Calculated properties

Calculations on Cu2SrGeSe4 (Ama2) with r²SCAN yield a ρ_calc of 5.24 g/cc, a signed distance to the hull of all other phases (positive above) of 12 meV atom⁻¹ and a cohesive energy of 3.76 eV atom⁻¹. As measured, it has a density of 5.279 g/cm³ (orthorhombic, single crystal, from X-ray cell). With r²SCAN, we obtain for Y2LiSbO6 (R3) an atomic volume of 13 Å³ per atom. With r2SCAN+rVV10, we obtain for InAu3 (P63/mmc) a ΔEf of -0.1 eV atom⁻¹. With G₀W₀@r2SCAN (with r2SCAN's spin-orbit coupling added), we obtain for PbCaS2 (I41/amd) a calculated G0W0+SOC direct band gap of 1.75 eV and a calculated offset of the smallest direct gap above the band gap in G0W0 with SOC of 0.02 eV. Calculations on Pd16Se7 (I-43m) with PBEsol yield an atomic volume of 17 Å³ per atom. With learned potential, on a structure that it relaxed and DFT didn't, we obtain for SnIr2Te (10-10) (P-6m2) (slab: large) an E_ads(H) from an ML potential on its own relaxed geometry without DFT relaxation of -0.63 eV, an E_ads(O) from an ML potential on its own relaxed geometry without DFT relaxation of 1.51 eV and an E_ads(H) − E_ads(O) from an MLIP (MLIP-relaxed structure, no DFT relaxation) of -2.15 eV. With r²SCAN, we obtain for the (0001) surface of ilmenite-type MgGeO3 (R-3) an E_vac − E_VBM of 5.8 eV. Calculations on Sn2Ir4BaSb10 (C2/m) with r2SCAN+rVV10 yield a bulk modulus of 109 GPa. Calculations on the (010) surface of CsTaO3 (cesium tantalate) (Pbcm) with r²SCAN yield a surface energy per unit area of 0.3 J/m2. With r²SCAN, we obtain for TcPt15S16 (I-4) an atomic volume of 17 Å³ per atom. Calculations on InAgSi2As4 (I-4) with r2SCAN+rVV10 yield a calculated VBM–CBM gap of 0.6 eV. With r²SCAN, we obtain for Ir3Y4 (I4/mmm) (remark: the magnetic order is undecided) a net magnetization of 0.0 μB per atom.